{"formula": "tetragonal AgSnSeF", "sg": "#129", "xc": "DFT (PBEsol)", "atomic volume [Å3/atom]": 18.8}